First-principles data

- OH-terminated amorphous HfO$_{2}$ (6.7 OH nm⁻²), reaction CH3S* + H* → MeSH at a full inhibitor layer of methanethiol (bound by MeSH + OH* → CH3S* + H2O; 3.3 per nm²), simulation cell cross-section 1.19 nm²: transition-state theory on HSE06-D3(BJ)//r2SCAN+rVV10 (remark: r2SCAN+rVV10 missed its lab check on layers' densities and losses; an unconfirmed saddle; one patch of a glass that a learned potential made; with estimated vibrations) k$_{B}$ T² d ln k$_{fwd}$/dT at 250 °C 0.92 eV, log10 of the forward rate coefficient in s⁻¹ at 250 °C 4.6, log10(k$_{rev}$/s⁻¹) at 250 °C 12.3
- amorphous WO3 with 4.1 OH per nm² (a model of tungsten's native oxide), reaction OH* + Hacac → acac* + H2O (Hacac = acetylacetone (enol)), 1.46 nm² cell, gas at 10 Pa: transition-state theory on optB88-vdW//r2SCAN+rVV10 (remark: r2SCAN+rVV10 missed its lab check on sticking probabilities; one patch of a glass that a learned potential made; other bonds change too; with estimated vibrations) base-10 logarithm of the per-site net rate in s⁻¹ at 150 °C, assuming no competing reactions -4.9, base-10 logarithm of the per-site net rate in s⁻¹ at 250 °C, assuming no competing reactions -4.3, base-10 logarithm of the per-site net rate in s⁻¹ at 350 °C, assuming no competing reactions -3.8, base-10 logarithm of the per-site net rate in s⁻¹ at 450 °C, assuming no competing reactions -3.5
- surface reaction Rh(CH$_{2}$CHCH$_{2}$)(CO)$_{2}$* + O* ⟶ Rh(CH$_{2}$CHCH)(CO)$_{2}$* + OH* on the Rh(111) slab: r2SCAN+rVV10//rev-vdW-DF2 (remark: the same calculation in rev-vdW-DF2 missed its lab check; the slab's lower magnetic state isn't used) E$_{act}$ vs. separately adsorbed reactants 1.43 eV
- amorphous indium gallium oxide with an atomic In:Ga ratio of 1:2, O atom (bonded to 2 In and 2 Ga; 2.81 Å from the defect) at an O vacancy holding one H (charge -1; as H on metal; the missing O was bonded to 1 In and 3 Ga; nearest metals In at 2.0 Å, Ga at 2.1 Å, Ga at 2.2 Å, Ga at 2.4 Å and Ga at 3.2 Å): r²SCAN (remark: not checked against measurements; a learned potential made the glass; metals trap two of the electrons, and in HSE06 such forms are almost never as stable as charge +1; without the cell's charged background, about 0.2 eV higher per unit of positive charge; with the core hole its sign may differ) initial-state contribution to the O 1s binding energy shift from the average over O atoms in the defect-free film 0.56 eV, O 1s binding energy shift without final-state effects, relative to the same atom in the absence of the defect -0.03 eV
- bare C54-TiSi2(001), reaction Ru(dmpd)2 → Ru(dmpd)* + dmpd* (with further changes of bonds; Ru(dmpd)2 = bis(2,4-dimethylpentadienyl)ruthenium), 1.57 nm² cell, gas at 10 Pa: transition-state theory on r2SCAN+rVV10 (remark: this method missed its lab check on sticking probabilities; a higher saddle may lie on the way; crowded by its periodic images; includes a rearrangement of the surface; other bonds change too; the adsorbed molecule has a nearly broken bond; the product can fall back, so it assumes a further step that takes 1 s; the saddle may be that of another motion; the slab has a lower form; with estimated vibrations) base-10 logarithm of the per-site net rate in s⁻¹ at 150 °C, assuming no competing reactions -8.7, base-10 logarithm of the per-site net rate in s⁻¹ at 250 °C, assuming no competing reactions -4.8, base-10 logarithm of the per-site net rate in s⁻¹ at 350 °C, assuming no competing reactions -2.3, base-10 logarithm of the per-site net rate in s⁻¹ at 450 °C, assuming no competing reactions -1.7
- reaction Ni(iPr-dad)* + O* → Ni(CH3CH(CH3)NCHCHNC(CH3)CH3)* + OH* on Ni(111), iPr-dad: 1,4-diisopropyl-1,4-diazabutadiene: harmonic transition-state theory on optB88-vdW//rev-vdW-DF2 (remark: the same calculation in rev-vdW-DF2 missed its lab check on barriers) log10 k$_{fwd}$ (s⁻¹ per site, unit coverages) at 200 °C 3.8, log10 k$_{fwd}$ (s⁻¹ per site, unit coverages) at 300 °C 5.4, log10 k$_{fwd}$ (s⁻¹ per site, unit coverages) at 400 °C 6.6, log10 of the reverse rate constant in s⁻¹ at 300 °C, per site at unit coverages 6.2
- Ca-substituted polar orthorhombic Hf$_{0.5}$Zr$_{0.5}$O$_{2}$ with Ca on 3.12% of cation sites and 1.56% of the O sites vacant to compensate it, in-plane lattice fixed to the polar phase's (001) plane at -2% biaxial strain, most stable orientation of this phase, one Zr$_{16}$Hf$_{15}$CaO$_{63}$ special quasirandom structure: r²SCAN (remark: not checked against measurements) shortest pseudocubic lattice parameter 4.954 Å, intermediate pseudo-cubic cell parameter 5.164 Å, longest pseudocubic axis 5.291 Å
- OH-terminated amorphous SiO$_{2}$ (4.1 OH nm⁻²), reaction Ru(acac)2(CO)2 → Ru(acac)2(CO)* + CO (Ru(acac)2(CO)2 = bis(acetylacetonato)dicarbonylruthenium) at a full inhibitor layer of acetic acid (bound by AcOH + OH* → C2H3O2* + H2O; 3.4 per nm²), less one molecule per cell,, surface cell area 1.45 nm², p = 10 Pa: transition-state theory on HSE06-D3(BJ)//r2SCAN+rVV10 (remark: not checked against measurements; one patch of a glass that a learned potential made; the slab has a lower form; with estimated vibrations) base-10 logarithm of the per-site net rate in s⁻¹ at 150 °C, assuming no competing reactions -15.6, base-10 logarithm of the per-site net rate in s⁻¹ at 250 °C, assuming no competing reactions -13.3, base-10 logarithm of the per-site net rate in s⁻¹ at 350 °C, assuming no competing reactions -11.8
- gaseous NbF2Cl2, name: dichlorodifluoroniobium: binary-encounter-Bethe (BEB) theory on Hartree-Fock orbitals with an ωB97M-V threshold (remark: not checked against measurements; Hartree-Fock's electronic state may differ from DFT's) total electron-impact ionization cross section Q$_{ion}$(70 eV) 11.0 Å², total electron-impact ionization cross section Q$_{ion}$(100 eV) 11.1 Å², total electron-impact ionization cross section Q$_{ion}$(200 eV) 9.29 Å², total electron-impact ionization cross section Q$_{ion}$(500 eV) 5.70 Å², total electron-impact ionization cross section Q$_{ion}$(1000 eV) 3.53 Å²
- diamond cubic Si (space group Fd-3m), B on Si's site next to interstitial Fe, in its lowest form at each charge: r²SCAN lowest principal value of the force dipole tensor at defect charge q = +1, Fermi level at the top of the valence band (positive when it dilates the crystal) -9.4 eV, elastic dipole P$_{mid}$ (intermediate eigenvalue, positive for outward expansion of the crystal), charge +1, E$_{F}$ = VBM -6.8 eV, largest principal value of the elastic dipole tensor in charge state +1 with the Fermi level at the VBM (positive for lattice expansion) -5.2 eV
- aqueous conversion of [La(OH)4(H2O)]⁻ (distorted trigonal bipyramidal, singlet) to [La(OH)4]⁻ (tetrahedral, singlet), atom balance closed with H2O(liq): PBE0-D3(BJ)/SMD//B3LYP-D4 with no outer waters (remark: not checked against measurements) change in standard Gibbs free energy at 25 °C -3.2 kJ/mol
- N + Nb system (two neutral atoms in free space), lowest-lying state found, unrestricted orbitals: scalar-relativistic r2SCAN net number of unpaired electrons at 0.15 Å 0.00, net number of unpaired electrons at 0.2 Å 0.00, net number of unpaired electrons at 0.25 Å 2, net number of unpaired electrons at 0.3 Å 2, net number of unpaired electrons at 0.35 Å 2, net number of unpaired electrons at 0.4 Å 2
- non-crystalline Si$_{3}$N$_{4}$ with areal densities of 4.3 F and 4.3 NH per square nanometre, reaction N-H* + HfCp(NMe2)3 → N-Hf(C5H5)(NMe2)2* + HNMe2 (HfCp(NMe2)3 = (cyclopentadienyl)tris(dimethylamido)hafnium), simulation cell cross-section 1.16 nm²: ωB97M-V//r2SCAN+rVV10 (remark: r2SCAN+rVV10 missed its lab check on barriers; crowded by its periodic images; its edge-sharing tetrahedra may be unusually reactive; one patch of a glass that a learned potential made; other bonds change too; the slab has a lower form) ΔE$_{TS}$ (vs. separated reactants) -0.57 eV
- gaseous AlMe(OtBu), name: (tert-butoxo)(methyl)aluminium: PBE0-D3(BJ)//ωB97X-D3(BJ) (remark: not checked against measurements) ionization energy without geometry relaxation 7.09 eV, first adiabatic ionization energy 6.27 eV, electron affinity at the fixed neutral geometry 0.66 eV, EA_ad 0.96 eV, first VDE of the corresponding monoanion 1.20 eV
- the gas-phase reaction Nb(NtBu)Cl3 → Nb(NtBu)Cl2 + Cl: a collision-limit estimate on CCSD(T)//PBE0-D3(BJ) (remark: not checked against measurements) log10 of an upper bound on the high-pressure rate constant in s⁻¹ at 200 °C -29.9, log10 of an upper bound on the high-pressure rate constant in s⁻¹ at 300 °C -21.5, log10 of an upper bound on the high-pressure rate constant in s⁻¹ at 400 °C -15.5
- SiH2(NHtBu)2 adsorbed on fluorinated wurtzite ZnO(10-10), with 11.9 F per nm², associative (non-dissociative) adsorption at 0.50 nm⁻²: ωB97M-V//r2SCAN+rVV10 (remark: not checked against measurements; the surface is metastable, as it has a lower form; a bond of the surface opens) adsorption energy (negative if bound) -1.68 eV